Simulation summary

HSE06 gives a vacant aluminum site in aluminium nitride (charge -1, spin 1, about Cs symmetry, nucleus: Al with 4 N at 1.87 to 1.93 Å, 1.87 Å from the atom with the most spin, mean of 2 alike) a ²⁷Al quadrupolar coupling constant of 6.29 MHz, an electric field gradient asymmetry parameter of 0.10, a Voronoi atomic spin population ρ of -0.003 electrons, an atomic s spin population ρ<sub>s</sub> (PAW sphere) of -0.003 electrons, a net p-electron spin within the atom's projector augmented-wave sphere of -0.005 electrons and a N<sub>d</sub>↑ − N<sub>d</sub>↓ in the atom's PAW sphere of 0.003 electrons. PBEsol on HSE06 geometries gives a vacant aluminum site paired with a silicon atom occupying an aluminum lattice site in alpha-aluminum(III) oxide (charge -1, spin 1/2, about C1 symmetry, nucleus: Al with 6 O at 1.83 to 1.97 Å, 1.87 Å from the atom with the most spin) a ²⁷Al quadrupolar coupling constant of -1.91 MHz and a Voronoi atomic spin population ρ of -0.004 electrons.